Calculated properties

With HSE06 hybrid DFT, we obtain for a Ge dangling bond (backed by three Ge) near the interface of HfO2 on Ge(001) (0.4 Å into the Ge from interface 1, the upper (001) face of Ge against HfO2) (remark: one site in one model; one charge is only metastable; a nearby site is lower; a lower state of another sort isn't counted; this method failed its lab check on Si and SiC) a (+1/0) charge transition level above the Ge VBM of -0.27 eV.

Calculations on H interstitial near the GeO$_{2}$–Ge(001) interface (4.2 Å into the Ge from interface 1, bonded to 2 Ge at charge +1, bonded to 1 Ge at charge -1) with HISS (remark: one site in one model; its rebonding leaves an atom further out short of a bond; the same calculation in HSE06 missed its lab check) yield a (+1/-1) charge transition level above the Ge VBM of 0.57 eV.

With TASK, we obtain for a Ge dangling bond (backed by two Ge and one O) with P in place of the Ge near the interface of Al2O3 on Ge(001) (0.8 Å into the Ge from interface 1, the upper (001) face of Ge against Al2O3) (remark: one site in one model; a metastable level in HSE06; the same calculation in HSE06 missed its lab check) a (0/-1) charge transition level above the Ge VBM of 0.73 eV and a (-1/-2) charge transition level above the Ge VBM of 0.12 eV.